First-principles data

Formula  Space group  Theory  Lowest zone-center optical phonon frequency (negative if imaginary) [cm^-1]
Ti$_{2}$CO  R3m, no. 160  HSE12  234.7
PbAu$_{3}$Sr$_{2}$  R$\bar{3}$m, no. 166  PBEsol  36.08